Computed values

Crystal, Theory, Remark, Allen-Feldman thermal conductivity at 300 K [W m⁻¹ K⁻¹], Thermal diffusivity at 300 K [mm²/s]
a-Zn0.73Sn0.22In0.05O1.25, r2SCAN+rVV10, a learned potential made the glass; this method failed its lab check; its conductivities tend to be low, 0.791, 0.297
amorphous Y54Hf46 oxide, r2SCAN+rVV10, a learned potential made the glass; this method failed its lab check; its conductivities tend to be low, 0.844, 0.352
a-Ca0.4Si0.38Al0.22O1.49, r2SCAN+rVV10, a learned potential made the glass; this method failed its lab check; its conductivities tend to be low, 0.870, 0.425
amorphous Ta89Al6Zr5 oxide, r2SCAN+rVV10, a learned potential made the glass; this method failed its lab check; its conductivities tend to be low, 0.694, 0.307
amorphous Hf67Al22Ti11 oxide, r2SCAN+rVV10, a learned potential made the glass; this method failed its lab check; its conductivities tend to be low, 0.868, 0.338
SnO2-WO3-Al2O3 glass (molar ratio 69.6:21.7:8.7), r2SCAN+rVV10, a learned potential made the glass; this method failed its lab check; its conductivities tend to be low, 0.683, 0.298
a-As32Si25Te43, r2SCAN+rVV10, a learned potential made the glass; this method failed its lab check; its conductivities tend to be low, 0.128, 0.105
"a-Si–N–H (60 at.% Si, 13 at.% N and 27 at.% H, density 1.966 g/cm³)", r2SCAN+rVV10, a learned potential made the glass; this method failed its lab check; its conductivities tend to be low, 0.521, 0.317
a-Ti0.62Nb0.24La0.14O2.05, r2SCAN+rVV10, a learned potential made the glass; this method failed its lab check; its conductivities tend to be low, 0.979, 0.395
a-Sn0.5Si0.3W0.2O2.2, r2SCAN+rVV10, a learned potential made the glass; this method failed its lab check; its conductivities tend to be low, 0.516, 0.257
"a-Si–B–N–H (15 at.% Si, 17 at.% B, 38 at.% N and 30 at.% H, density 2.367 g/cm³)", r2SCAN+rVV10, a learned potential made the glass; this method failed its lab check; its conductivities tend to be low, 1.01, 0.478
a-Zr0.57Hf0.33Nb0.1O2.05, r2SCAN+rVV10, a learned potential made the glass; this method failed its lab check; its conductivities tend to be low, 0.906, 0.367
amorphous As46Se54, r2SCAN+rVV10, a learned potential made the glass; this method failed its lab check; its conductivities tend to be low, 0.158, 0.116
amorphous Bi44Ge5Te51 oxide, r2SCAN+rVV10, a learned potential made the glass; this method failed its lab check; its conductivities tend to be low, 0.464, 0.229
"a-SiAlOxNy (Si:Al = 61:39, O:N = 58:42)", r2SCAN+rVV10, a learned potential made the glass; this method failed its lab check; its conductivities tend to be low, 1.22, 0.578
a-Zn0.75Sn0.16Ge0.09O1.25, r2SCAN+rVV10, a learned potential made the glass; this method failed its lab check; its conductivities tend to be low, 0.770, 0.290